Task: estimate the rSCAN result for VN in Fm-3m (on the lattice of NbN).
Answer: density of states within about 0.2 eV of the Fermi energy 1.103 states/eV per atom, Fermi-surface average of vF 1.922 10⁵ m/s, DOS spin polarization near EF 86.14 % and maximum atom-resolved spin moment 1.805 μ_B

Q: What does DFT (PBE) give for TaScSbP in P6̄m2, #187?
A: The density of states within about 0.2 eV of the Fermi energy is 0.393 states/eV per atom.

Q: What does WC give for Ba2InBi in Amm2 (+2.4% shear strain between [100] and [001])?
A: The density of states within about 0.2 eV of the Fermi energy is 0.527 states/eV per atom, the Fermi-surface average of vF is 3.665 10⁵ m/s, the total energy per atom referenced to zero strain is 0.591 meV/atom and the shear stress σs is 0.197 GPa.

Q: What does DFT-LDA give for 1T-titanium diselenide in P3̄m1, #164 ((0001) plane strained biaxially by -0.75%)?
A: The density of states within about 0.2 eV of the Fermi energy is 0.331 states/eV per atom, the Fermi-surface average of vF is 4.416 10⁵ m/s, the total energy per atom referenced to zero strain is 1.068 meV/atom and the avg. in-plane stress (+ = tension) is -1.114 GPa.